Compound	Space group	System	Theory	Remark	Result
InAl3P4	P-43m	Bi on Al's site, an ordered alloy	DD-RSH-CAM	-	no-phonon line energy for hole trapping by the defect in charge state 0 1.28 eV; Franck-Condon shift d_FC for capture of a hole by a center of charge 0 0.17 eV; mean phonon energy E_ph for capture of a hole by the 0 charge state 39 meV; lower-bound Huang-Rhys factor for capture of a hole by the defect with charge 0 4.3; classical barrier height E_b for nonradiative h⁺ capture at q = 0 1.82 eV; peak photon energy emitted if hole capture by the 0 charge state is radiative 1.11 eV
wurtzite AlN	P63mc	B on Al's site next to Hf on Al's site, charge 0, spin 1/2, about C1 symmetry, nucleus: Al with 4 N at 1.88 to 1.95 Å, 2.87 Å from the atom with the most spin	PBEsol on HSE06 geometries	-	atomic spin population (Voronoi partitioning) 0.090 electrons
substitutional N on an O site near the amorphous Al2O3/amorphous InGaZnO4 interface	-	a-InGaZnO4 side, 2.7 Å from interface 2, local coordination 1 Ga + 2 In + 1 Zn	hybrid DFT (HSE06)	one site in one model; includes a wider rearrangement of the stack; this method missed its lab check	effective correlation energy U_eff at charge state +1 0.61 eV; effective correlation energy U_eff at charge state 0 -1.42 eV
fivefold site of FeF3(01-12)	-	reaction Fe* + 3 F* + 3 Hacac(g) → Fe vacancy + Fe(acac)3(g) + 3 HF(g) at a top Fe atom (originally bonded to 5 F), 1.33 nm² slab cell	rev-vdW-DF2//r2SCAN+rVV10	r2SCAN+rVV10 missed its lab check on which materials etch; another spin state is close in energy	overall reaction energy per atom removed 3.00 eV